At the r2SCAN level, H-doped β-Ga2O3 (C2/m, 1.11% of O sites substituted, 6.3×10²⁰ cm⁻³) (periodic array of neutral dopants, site beside 3 Ga (1 of them tetrahedral), at the undoped r2SCAN lattice, site symmetry m) (remark: not checked against measurements; another form is close in energy, and other methods may prefer it) shows a SOC-induced change in E_F − E_CBM (undoped host, rigid-band approximation, same electron concentration) of 0.000 eV.